Simulation summary

With r2SCAN+rVV10, we obtain for the (1 0 1) surface plane of Ba₂GeSb₄S₁₀ [P4₂/mbc] (top layer S, then half a plane of Ba, half a plane of S, half a plane of Ba, SbS, Sb and SbS, from the bulk band edges) an ionization potential of 4.79 eV.